DFT results

r2SCAN+SOC gives bismuth at the tin position in A15 Mo3Sn (1 of 8 replaced) a substitution energy E_sub of 2.0 eV.
r2SCAN predicts that the (001) facet of Co-Pt-Ni compound Co5Pt6Ni [No. 71] (film 16.9 angstroms in thickness) has a work function Φ of 5.1 eV.